PBEsol run on MnFe6Ge6 (space group P6/mmm), (10-11) surface, 11.3 Å film finished: D(E) averaged from about 0.2 eV below to about 0.2 eV above E_F = 0.883 states/eV per atom, spin polarisation in the vicinity of the Fermi level = -28.99 %, maximum spin magnetic moment on a single atom = 3.624 μ_B
DD-RSH-CAM run on ordered Sn0.75Ge0.25S0.25Se1.75 (space group P3m1), neutral antisite sulfur on the tin sublattice (site 3 of 3), 48-atom cell finished: theoretical largest energy gap near the Fermi level = 0.853 eV, theoretical energy gap between occupied and unoccupied states = 0.853 eV
HSE06 run on La4BiAsSe2 (space group P2/m), neutral La interstitial, 32-atom cell, from the pure elements (remark: doubtful: it includes the strain energy of another functional's geometry) finished: energy of formation = 3.5 eV
r2SCAN run on ordered Ge0.25Si0.75 (space group Pm), antimony replacing germanium (next to 3 Ge and 1 Si), 1 in 8 finished: lattice parameter a = 6.771 Å, lattice parameter b = 3.883 Å, c-axis length = 12.81 Å, average distance from the dopant site to its 4 nearest neighbors = 2.590 Å, ΔV/V (per-atom volumes) = 1.453 %
PBEsol run on Fe2CoGe (space group F-43m), Zr substituting for Co, 1 in 8 finished: D(E) averaged from about 0.4 eV below to about 0.4 eV above E_F = 0.650 states/eV per atom, spin polarisation in the vicinity of the Fermi level = -16.60 %, maximum spin magnetic moment on a single atom = 2.672 μ_B
HSE06 run on HfVGa (space group P4/nmm), (100) surface, 5.5 Å film (remark: doubtful: it includes the strain energy of another functional's geometry) finished: surface energy per unit area = 2.4 J m-2
HSE06+D3(BJ) run on NbS7SeW3 (space group Cm), neutral sulfur interstitial, 24-atom cell, from the pure elements (remark: doubtful: it includes the strain energy of another functional's geometry) finished: energy of formation = 2.0 eV
TASK run on δ-Al3FeSi2 (space group Pbcn) finished: D(E) averaged from about 0.4 eV below to about 0.4 eV above E_F = 0.233 states/eV per atom
HSE06+D3 run on Bi2O4Sr (space group R-3m), two-dimensional (2D) nanosheet, 2 layers finished: conduction band minimum below the vacuum level = 1.6 eV
HSE06 run on B2LuO6Sc (space group R-3) finished: theoretical largest energy gap near the Fermi level = 6.606 eV, theoretical energy gap between occupied and unoccupied states = 6.606 eV
PBEsol run on Mo3N4Ru (space group P-6m2), manganese replacing molybdenum (site 4 of 4), 16.7% Mn finished: D(E) averaged from about 0.4 eV below to about 0.4 eV above E_F = 0.586 states/eV per atom, spin polarisation in the vicinity of the Fermi level = 9.02 %, total spin magnetic moment of the cell = 2.203 μ_B, maximum spin magnetic moment on a single atom = 2.135 μ_B
r2SCAN run on Ti5In (space group Cmmm), (010) surface, 12.5 Å film finished: nearest-neighbor distance averaged over all atoms = 2.836 Å, height difference between the highest and lowest nuclei in the film = 10.32 Å, smallest interatomic separation = 2.813 Å